Computed values

Within r²SCAN, the (111) face of Ti2Sn3 (Cmce) is found to have an E_surf of 1.05 J m⁻².
The (201) face of ordered Ta0.25Nb0.75C (Cmmm) was studied in r²SCAN, where its E_surf equals 1.59 J m⁻².
Within r²SCAN, the (121) surface of BaGa2As2 (P21/c) is found to have an E_surf of 0.44 J m⁻².
The (102) surface of Ta5Mo (P4/mmm) was studied in r2SCAN+rVV10, where its E_surf equals 3.14 J m⁻².
The (10-14) face of NiSn(BO3)2 (R-3) was studied in r2SCAN+U, where its E_surf equals 1.05 J m⁻².
Within PBEsol, the (111) face of LuScRu2 (Fm-3m) is found to have an E_surf of 2.11 J m⁻².
The (041) face of SrScF5 (C2/c) was studied in r²SCAN, where its E_surf equals 0.56 J m⁻².
Within r²SCAN, the (110) face of BaPdSi (P213) is found to have an E_surf of 0.88 J m⁻².
Within r2SCAN+rVV10, the (12-30) face of NaMo3Te3 (P63/m) (remark: perhaps lowered by a distortion) is found to have an E_surf of 0.32 J m⁻².
The (010) face of Li4PdSn (Cmcm) was studied in r²SCAN, where its E_surf equals 0.69 J m⁻².
The (110) face of Co5Ni4 (I4/mmm) was studied in r²SCAN, where its E_surf equals 2.47 J m⁻².
Within PBEsol, the (103) surface of YSc2Mg2 (I4/mmm) is found to have an E_surf of 1.10 J m⁻².
The (114) face of Ta5GeSi2 (I4/mcm) was studied in r²SCAN, where its E_surf equals 2.56 J m⁻².
The (100) face of Ti6C2N (C2/m) was studied in r²SCAN, where its E_surf equals 1.97 J m⁻².
The (10-11) face of SrGaGe2 (P-3m1) was studied in r2SCAN+rVV10, where its E_surf equals 0.75 J m⁻².
Within r2SCAN+rVV10, the (210) face of ZnBeSi2N4 (Pc) is found to have an E_surf of 2.53 J m⁻².